First-principles data

In2Al3P4Sb in Cm, (010) surface, 6.1 Å film | r2SCAN | electron affinity: 4.80 eV
cubic SnF3 in #225, (001) surface plane, 8.7 Å thin film | HSEsol | electron affinity: 3.83 eV
trigonal HgZn2Te3 in #156, (11-20) surface plane, 8.8 Å thin film | PBEsol | electron affinity: 3.81 eV
orthorhombic Si2CGe in #42, (110) surface plane, 9.7 Å thin film | r2SCAN | electron affinity: 4.45 eV
MgHgS2, (010) film, about 9 Å thick (on the ordered crystal's own axes), with Cd for the outermost Hg | vdW-DF3-opt1 | electron affinity: 4.72 eV
Ag2SnSe3 in Cmc21, (010) surface, 7.3 Å film | LDA | electron affinity: 4.95 eV
ZnBi2F12, O substituting for F (site 2 of 6) in a sheet, 2.78% O | PBEsol | electron affinity: 9.00 eV
monoclinic Ge2Si3 in #15, (001) surface plane, 9.3 Å layer with hydrogen surface passivation | r2SCAN | electron affinity: 3.37 eV
Li2SiO3 in Cmc21, (110) surface, 9.3 Å film | HSE06@PBE | electron affinity: 1.21 eV
In2GaAl2As5 in C2, (100) surface, 9.2 Å film | r2SCAN | electron affinity: 3.68 eV
ScSb3Se4Te2, two-dimensional crystal | r2SCAN (remark: doubtful) | electron affinity: 4.77 eV
RaAs2O6 in P-31m, (10-11) surface, 3.5 Å film | BEEF-vdW | electron affinity: 3.34 eV
In3SeF7, Br substituting for F (site 1 of 3) in a sheet, 1 in 21 | HISS (remark: doubtful) | electron affinity: 3.61 eV
orthorhombic MgZnS2 in #62, (010) surface plane, 7.3 Å thin film | r2SCAN (remark: doubtful: the cells may differ in a second way, such as a distortion that only some of them made, so their differences needn't come from the stated change) | electron affinity: 3.02 eV
tetragonal ScCuOS in #129, (100) surface plane, 3.6 Å thin film | r2SCAN | electron affinity: 3.12 eV
rhombohedral WSTe in #160, two-dimensional crystal, 2-layer | MGGAC (remark: doubtful) | electron affinity: 3.16 eV
InGaSSe, lead incorporated on the gallium sublattice (Pb_Ga) in a sheet, site fraction 1/9 | HSE03 (remark: doubtful) | electron affinity: 5.14 eV
trigonal YAgS2 in #156, (11-20) surface plane, 10.0 Å thin film | vdW-DF3-opt1 | electron affinity: 3.15 eV
tetragonal Rb2PdH4 in #139, (100) surface plane, 12.0 Å thin film | HSE06 | electron affinity: 1.65 eV
Cu2O in Pn-3m, (311) surface, 6.4 Å film | r2SCAN+D4 | electron affinity: 4.04 eV; vs lab value: Cu2O (Pn-3m): electron affinity 3.1 eV (approximate value)
baryte (BaSO4), (001) surface plane, 10.7 Å thin film | PBEsol | electron affinity: 1.27 eV
trigonal InAlSbAs in #156, (11-20) surface plane, 13.0 Å thin film | HISS | electron affinity: 3.87 eV
ZrSn2SSe5 in Cm, sheet, 1 layer | r2SCAN+D3(BJ) | electron affinity: 5.55 eV
tetragonal Cd2GeSe4 in #121, (101) surface plane, 21.0 Å thin film | r2SCAN+rVV10 | electron affinity: 4.37 eV
orthorhombic Al2GaPAs2 in #44, (010) surface plane, 17.8 Å thin film | r2SCAN | electron affinity: 4.18 eV
monoclinic MgAgInSe3 in #8, (010) surface plane, 8.5 Å thin film | HSE12s | electron affinity: 3.98 eV
InSeO3F in P21/m, (010) surface, 10.2 Å film | HSE06 | electron affinity: 3.69 eV
YZnPS, two-dimensional crystal | HLE17 | electron affinity: 6.03 eV
Ba2Cu2O3, (100) film, about 13 Å thick (on the ordered crystal's own axes), with Ca for the outermost Ba | rev-vdW-DF2 | electron affinity: 2.75 eV
monoclinic In4Se3S in #6, two-dimensional crystal, 1 ML | LDA (remark: doubtful) | electron affinity: 4.76 eV
monoclinic In2Ga2Se3Te in #6, two-dimensional crystal, 1 ML | vdW-DF2 (remark: doubtful) | electron affinity: 5.39 eV
triclinic VNICl3 in #2, two-dimensional crystal, 1 ML | r2SCAN+rVV10 | electron affinity: 5.43 eV